When C₂H₄ on Al-terminated NiAl(100) is calculated with rev-vdW-DF2 (remark: this method missed its lab check on binding energies), the harmonic Gibbs free energy of adsorption at 10 Pa and 200 °C is -0.61 eV, the harmonic Gibbs free energy of adsorption at 10 Pa and 300 °C is -0.37 eV and the harmonic Gibbs free energy of adsorption at 10 Pa and 400 °C is -0.13 eV.